First-principles data

We ran DFT-PBEsol on Ge2BiGaTe5 in Cm and found that its enthalpy of formation is -0.09 eV per atom.

We ran PET-OMat-S (machine-learned potential) on W5Pt in Cmmm and found that its enthalpy of formation is 0.09 eV per atom.

We ran MACE-MPA-0 (machine-learned potential) on Ca6Si2SO in C2/m and found that its enthalpy of formation is -1.20 eV per atom.

When HfTaIr4Zn2 in P4/mmm is calculated with DFT (r2SCAN), the enthalpy of formation is -0.71 eV per atom.

When CoCuSn2 in P-3m1 is calculated with hybrid DFT (HSE06), the enthalpy of formation is 0.14 eV per atom.

When ScZn2NiB in P4/mmm is calculated with DFT (r2SCAN), the enthalpy of formation is -0.07 eV per atom.

When Y3Rh2Ag in P4/mmm is calculated with rev-vdW-DF2, the enthalpy of formation is -0.70 eV per atom.

We ran DFT-PBEsol on MnAgAu2S4 in I-42m and found that its enthalpy of formation is -0.11 eV per atom.

We ran SevenNet-l3i5 (machine-learned potential) on TiNi2Pt2 in C2/m and found that its enthalpy of formation is -0.59 eV per atom.

When Y4Pd3PtBi4 in P-43m is calculated with DFT (r2SCAN), the enthalpy of formation is -1.09 eV per atom.

We ran hybrid DFT (HSE06) on TaV2MoP4 in Pmm2 and found that its enthalpy of formation is -0.92 eV per atom.

When Ag2MnSnSe4 in I-42m is calculated with r2SCAN+rVV10, the enthalpy of formation is -0.42 eV per atom.

When TaInSeCl4 in C2 is calculated with DFT (r2SCAN), the enthalpy of formation is -1.27 eV per atom.

We ran RPA@r2SCAN on Na2RhO2F in P-3m1 and found that its enthalpy of formation is -1.88 eV per atom.

We ran SevenNet-0 (machine-learned potential) on LaNi3Zn2 in P6/mmm and found that its enthalpy of formation is -0.37 eV per atom.

When CaSnO2S in P4mm is calculated with DFT-PBEsol, the enthalpy of formation is -1.94 eV per atom.

When InAlCl6 in C2 is calculated with rVV10, the enthalpy of formation is -1.50 eV per atom.

When Mg2SSe in I-42d is calculated with r2SCAN+D3(BJ)-ATM (remark: doubtful: it includes the strain energy of another functional's geometry), the enthalpy of formation is -1.58 eV per atom.

We ran SCAN+rVV10 on Cu6ZnGa in P-6m2 and found that its enthalpy of formation is -0.10 eV per atom.

When Rb5Li3O4 in P-43m is calculated with DFT (r2SCAN), the enthalpy of formation is -1.00 eV per atom.

When Ca2FeCo3Si2P2 in C2 is calculated with DFT-PBEsol, the enthalpy of formation is -0.84 eV per atom.

We ran r2SCAN+SOC on Hf2ZrAgN in P4/mmm and found that its enthalpy of formation is -0.79 eV per atom.

When AgH4MoNS4 in I-4 is calculated with vdW-DF-C09, the enthalpy of formation is -0.53 eV per atom.

We ran SevenNet-l3i5 (machine-learned potential) on W2RuNi in I4/mmm and found that its enthalpy of formation is 0.06 eV per atom.

When SrZnGa2Sn in Imm2 is calculated with DFT (LDA), the enthalpy of formation is -0.41 eV per atom.

When SrCdCu4O6 in Pmm2 is calculated with DFT (r2SCAN), the enthalpy of formation is -1.18 eV per atom.

We ran SG4 on NbCu3 in P4/mmm and found that its enthalpy of formation is 0.06 eV per atom.

When Bi2OS2 in P4/nmm is calculated with rVV10, the enthalpy of formation is -0.83 eV per atom.

We ran DFT (r2SCAN) on BAl3P3Sb in Amm2 and found that its enthalpy of formation is -0.40 eV per atom.

We ran PET-OMAD-S (machine-learned potential) on Ag2GeS3 in Cc and found that its enthalpy of formation is -0.23 eV per atom. When Ag2GeS3 (Cmc21) is measured, the formation enthalpy is -198 kJ/mol (298 K, EMF).

When Rb2SeO2F4 in I4/mmm is calculated with DFT (r2SCAN), the enthalpy of formation is -1.99 eV per atom.

When MoO3 in R-3c is calculated with DFT (r2SCAN), the enthalpy of formation is -1.96 eV per atom. As measured, MoO3 (Pnma) has a formation enthalpy of -754.3 kJ/mol.